DFT results

perovskite CaTcO3 was studied in r2SCAN, where its net spin moment equals 0.00 μB per atom.
In the lab, FeB (FeB type, Pnma) shows a saturation moment per atom of 0.56 μB (bulk magnetic measurements). Within r2SCAN, FeB (Cmcm) is found to have a net spin moment of 0.96 μB per atom.
Within r2SCAN+rVV10, CsCuNpS3 (Cmcm, no. 63) is found to have a net spin moment of 0.50 μB per atom.
AgRh2F12 (P-1, no. 2) was studied in r2SCAN+rVV10, where its net spin moment equals 0.33 μB per atom.
Within r2SCAN+U+rVV10, CaCr2F12 (P-1, no. 2) is found to have a net spin moment of 0.13 μB per atom.
Fe(BF4)2 (ferrous fluoroborate) (C2/m, no. 12) was studied in r2SCAN+U+rVV10, where its net spin moment equals 0.00 μB per atom.
Within r2SCAN+U, RbNa7Co2O6 (C2/m) is found to have a net spin moment of 0.00 μB per atom.
Within r2SCAN, Cr2AlC (chromium aluminum carbide) (R3m, no. 160) is found to have a net spin moment of 0.00 μB per atom.